Within r²SCAN, Y2HfTi3Ir4 (C222) (+0.8% uniaxial strain along [100]) is found to have a D(E) averaged from about 0.2 eV below to about 0.2 eV above EF of 0.940 states/eV per atom, a ΔE vs. the undeformed cell of 0.458 meV atom⁻¹ and a uniaxial tensile stress (negative in compression) of 1.071 GPa. Within rVV10, Ga4Si3GeTe4 (Cm) is found to have a K0 of 34 GPa. In4N3Sb (Pm, no. 6) was studied in PBEsol (remark: without LO-TO splitting), where its highest optical phonon frequency at Γ equals 514 1/cm. In5N2P2As (Imm2) was studied in MACE-MPA-0 (machine-learned potential), where its Debye temperature derived from elastic moduli equals 269.5 K. When unstrained Ni3Fe (Cu3Au type, Pm-3m) is measured, the ordered moment is 2.99 μB (for Fe, ordered state). awaruite (Ni3Fe) (under biaxial strain of +2.4% in the (001) plane) was studied in r²SCAN, where its D(E) averaged from about 0.2 eV below to about 0.2 eV above EF equals 0.597 states/eV per atom, its Fermi velocity averaged over the Fermi surface equals 3.807 10⁵ m/s, its spin polarization P close to the Fermi level equals -54.10 %, its highest spin moment of any atom equals 3.236 Bohr magnetons, its ΔE vs. the undeformed cell equals 10.20 meV atom⁻¹ and its mean in-plane stress (negative in compression) equals 5.812 GPa. LaZrSi3 (P63/mmc) was studied in TPSS, where its D(E) averaged from about 0.2 eV below to about 0.2 eV above EF equals 0.247 states/eV per atom. Mn3HgTe4 (P1) (-3% uniaxial strain along [010]) was studied in r²SCAN, where its highest phonon frequency at q = 0 for the cell used in the calculation equals 193.3 1/cm, its highest spin moment of any atom equals 4.487 Bohr magnetons, its ΔE vs. the undeformed cell equals 4.546 meV atom⁻¹ and its uniaxial tensile stress (negative in compression) equals -1.467 GPa. W2CuPt (P4/mmm) was studied in PBEsol (remark: doubtful), where its D(E) averaged from about 0.2 eV below to about 0.2 eV above EF equals 0.797 states/eV per atom and its Fermi velocity averaged over the Fermi surface equals 3.679 10⁵ m/s. BaVN2 (P4/nmm) was studied in HSE06, where its E_f equals -0.94 eV/atom. BaAuZnGa2 (I-4m2, no. 119) was studied in PET-MAD-S 1.6 (machine-learned potential), where its C44 equals 33.46 GPa, its ν_VRH equals 0.302, its polycrystalline P-wave velocity equals 3.374 km s⁻¹, its transverse wave speed cT in a polycrystalline solid equals 1.795 km s⁻¹ and its Debye temperature derived from elastic moduli equals 212.2 K. LiAlI4 (I-4) (-1.5% biaxial strain in the (100) plane, other dimensions held) was studied in HSE06, where its average nearest-neighbor distance ⟨dNN⟩ equals 2.587 Å, its minimum distance from I to its nearest neighbors equals 2.548 Å and its maximum distance from I to its first-shell neighbors equals 2.785 Å. Within rVV10, ordered BiAsS0.5Te2.5 (R3m, no. 160) is found to have a lowest optical phonon frequency at Γ (imaginary shown as negative) of 17.80 1/cm.